Formula  System  Method  Remark  ¹¹⁵In quadrupole coupling C_Q (eQV_zz/h) [MHz]  Asymmetry parameter of the nuclear quadrupole interaction
a-InZnO (In:Zn = 5:1)  In atom (neighbours O at 2.06, 2.10, 2.11, 2.15 and 2.22 Å; nearest metal In at 3.14 Å; 2.58 Å from the defect) at interstitial H (charge +1; as a hydroxyl; nearest metals In at 2.6 Å, In at 2.6 Å, In at 2.6 Å, In at 2.8 Å and In at 3.4 Å)  r2SCAN  such values missed their lab check, which had only other elements; a learned potential made the glass  285  0.27